DFT results

Within MACE-MPA-0 (machine-learned potential), Ir7Rh2 (No. 162) is found to have a softest optical mode frequency at q = 0 (negative if unstable) of 100.8 cm-1.
Within DFT-PBEsol, Ti2InSi (No. 123) is found to have a softest optical mode frequency at q = 0 (negative if unstable) of 114.2 cm-1, a basal-plane resistivity due to electron-phonon scattering at 300 K of 22.51 micro-ohm cm, an e-ph resistivity at 300 K (I ∥ c) of 47.01 micro-ohm cm, an electron-phonon coupling constant λ of 0.339 and a mean free path le of conduction electrons at 300 K of 6.120 nm.
CsK3H4 (I4/mmm) (+1.6% biaxial strain in the (001) plane) was studied in DFT-PBEsol, where its softest optical mode frequency at q = 0 (negative if unstable) equals 57.76 cm-1, its direction-averaged optical dielectric constant equals 2.958, its direction-averaged n(0) equals 1.720 and its linear birefringence (e-ray index minus o-ray index) equals -0.008.
HfV2O4 (No. 74) was studied in MACE-MPA-0 (machine-learned potential), where its softest optical mode frequency at q = 0 (negative if unstable) equals 52.27 cm-1.
BeHg2Zn2Te5 (R3m) was studied in DFT-r2SCAN, where its softest optical mode frequency at q = 0 (negative if unstable) equals 18.70 cm-1.
K2CdBr2Cl2 (No. 12) (-2.25% biaxial strain in the (001) plane) was studied in DFT-HSE06, where its softest optical mode frequency at q = 0 (negative if unstable) equals 50.00 cm-1.
Within DFT-PBEsol, MgHf2Zr (No. 99) is found to have a softest optical mode frequency at q = 0 (negative if unstable) of 95.23 cm-1, a basal-plane resistivity due to electron-phonon scattering at 300 K of 34.48 micro-ohm cm, an e-ph resistivity at 300 K (I ∥ c) of 57.94 micro-ohm cm, an electron-phonon coupling constant λ of 0.598 and a mean free path le of conduction electrons at 300 K of 3.800 nm.
Within DFT-PBEsol, MgCdSSe (R3m) (-0.75% biaxial strain in the (0001) plane) is found to have a softest optical mode frequency at q = 0 (negative if unstable) of 53.42 cm-1, a direction-averaged lattice contribution to the thermal conductivity at 300 K of 8.096 W/m-K, a κL perpendicular to c at 300 K of 8.791 W/m-K, a κL along the c axis at 300 K of 6.706 W/m-K and a direction-averaged lattice contribution to the thermal conductivity at 300 K with every element isotopically pure of 8.316 W/m-K.
rutile SnO2 (No. 136) (+1.5% biaxial strain in the (100) plane) was studied in HISS, where its softest optical mode frequency at q = 0 (negative if unstable) equals 149.6 cm-1.
Within SevenNet-l3i5 (machine-learned potential), VPd2Au (P4/mmm) is found to have a softest optical mode frequency at q = 0 (negative if unstable) of 66.96 cm-1.
Within DFT-r2SCAN, ZnHgSe2 (No. 156) is found to have a softest optical mode frequency at q = 0 (negative if unstable) of 16.34 cm-1.
Within DFT-r2SCAN, AgCdAlS3 (No. 8) is found to have a softest optical mode frequency at q = 0 (negative if unstable) of 37.55 cm-1.
Within DFT-PBEsol, Sn2Ge5Si (No. 156) (-1.5% uniaxial strain along [0001]) is found to have a softest optical mode frequency at q = 0 (negative if unstable) of 38.71 cm-1.
Within PET-OMat-S+D3(BJ) (machine-learned potential), LiCaTeI (No. 160) is found to have a softest optical mode frequency at q = 0 (negative if unstable) of 16.76 cm-1.
PbHgSSe (No. 156) was studied in DFT-r2SCAN, where its softest optical mode frequency at q = 0 (negative if unstable) equals 31.38 cm-1, its direction-averaged lattice contribution to the thermal conductivity at 300 K equals 0.879 W/m-K, its κL perpendicular to c at 300 K equals 0.973 W/m-K, its κL along the c axis at 300 K equals 0.691 W/m-K and its direction-averaged lattice contribution to the thermal conductivity at 300 K with every element isotopically pure equals 0.881 W/m-K.
Within HSE06+D3(BJ), Cu2Bi2O2SSe (No. 99) (+2.4% uniaxial strain along [001]) is found to have a softest optical mode frequency at q = 0 (negative if unstable) of 56.49 cm-1.
Within DFT-PBEsol, SrNi2Ga3 (P6/mmm) is found to have a softest optical mode frequency at q = 0 (negative if unstable) of 102.7 cm-1, a basal-plane resistivity due to electron-phonon scattering at 300 K of 39.52 micro-ohm cm, an e-ph resistivity at 300 K (I ∥ c) of 21.90 micro-ohm cm, an electron-phonon coupling constant λ of 0.796 and a mean free path le of conduction electrons at 300 K of 3.712 nm.
Ga3SbN2 (No. 36) was studied in DFT-PBEsol, where its softest optical mode frequency at q = 0 (negative if unstable) equals 78.24 cm-1.
Within r2SCAN+rVV10, HfPt2Se4Te2 (No. 164) (on the lattice of TiPt2Se4Te2) is found to have a softest optical mode frequency at q = 0 (negative if unstable) of 25.78 cm-1.
Within DFT-r2SCAN, PbSnTe2 (No. 160) (-1.2% uniaxial strain along [1-100]) is found to have a softest optical mode frequency at q = 0 (negative if unstable) of 39.04 cm-1.
Within DFT-PBEsol, AlB5N6 (P3m1) is found to have a softest optical mode frequency at q = 0 (negative if unstable) of 154.0 cm-1, a direction-averaged lattice contribution to the thermal conductivity at 300 K of 227.5 W/m-K, a κL perpendicular to c at 300 K of 295.6 W/m-K and a direction-averaged lattice contribution to the thermal conductivity at 300 K with every element isotopically pure of 282.5 W/m-K.
La4Ru4Si3Ge (No. 107) (at 1.5 GPa) was studied in PET-MAD-S 1.6 (machine-learned potential), where its softest optical mode frequency at q = 0 (negative if unstable) equals 77.02 cm-1.
Within DFT-r2SCAN, WVSi2C4 (No. 156) is found to have a softest optical mode frequency at q = 0 (negative if unstable) of 93.50 cm-1.
La3AgN3 (No. 123) was studied in DFT-PBEsol, where its softest optical mode frequency at q = 0 (negative if unstable) equals 88.68 cm-1, its basal-plane resistivity due to electron-phonon scattering at 300 K equals 27.59 micro-ohm cm, its e-ph resistivity at 300 K (I ∥ c) equals 53.15 micro-ohm cm, its electron-phonon coupling constant λ equals 0.241 and its mean free path le of conduction electrons at 300 K equals 8.139 nm.
Ti2CuGe (No. 123) was studied in optB88-vdW, where its softest optical mode frequency at q = 0 (negative if unstable) equals 106.7 cm-1.
Hf2Ta3VC6 (No. 164) was studied in DFT-PBEsol, where its softest optical mode frequency at q = 0 (negative if unstable) equals 78.71 cm-1.
TeO3 (R-3c) was studied in DFT-PBEsol, where its softest optical mode frequency at q = 0 (negative if unstable) equals 197.6 cm-1, its direction-averaged lattice contribution to the thermal conductivity at 300 K equals 48.85 W/m-K, its κL perpendicular to c at 300 K equals 41.71 W/m-K, its κL along the c axis at 300 K equals 63.13 W/m-K and its direction-averaged lattice contribution to the thermal conductivity at 300 K with every element isotopically pure equals 50.52 W/m-K.
TiNiGe (No. 62) was studied in PET-OMat-S+D3(BJ) (machine-learned potential), where its softest optical mode frequency at q = 0 (negative if unstable) equals 104.2 cm-1.
Within HSEsol, YCuTl5 (P4/mmm) is found to have a softest optical mode frequency at q = 0 (negative if unstable) of 46.02 cm-1.
TaV2MoSe6 (No. 146) (at 5 GPa) was studied in DFT-PBEsol, where its softest optical mode frequency at q = 0 (negative if unstable) equals 60.49 cm-1.
Hf5Cd (P4/mmm) was studied in DFT-PBEsol, where its softest optical mode frequency at q = 0 (negative if unstable) equals 51.90 cm-1.
Pb7SnSe8 (No. 123) was studied in PET-OMat-S (machine-learned potential), where its softest optical mode frequency at q = 0 (negative if unstable) equals -58.94 cm-1.